a-Si3N4 with 4.3 NH2/nm² and 4.3 NH/nm², (cyclopentadienyl)trimethoxohafnium adsorbed, in-plane cell area 1.16 nm², pressure of the gas 10 Pa
functional: transition-state theory on r²SCAN+rVV10
remark: not checked against measurements; one patch of a glass that a learned potential made; the slab has a lower form
log10 θ_mol,eq (fractional, non-reactive) at 250 °C: -7.1